Calculated properties

Compound & Case & Theory & Remark & Flat-lying to heaped or upright conversion energy [eV] \\
\hline
Ag_6 on β-Si$_{3}$N$_{4}$(10$\bar{1}$0) (4.5 NH$_{2}$ nm⁻² and 4.5 NH nm⁻²) & unreacted adsorbed state & r2SCAN+rVV10 & this method missed its lab check; may include a change of the surface itself & -0.05 \\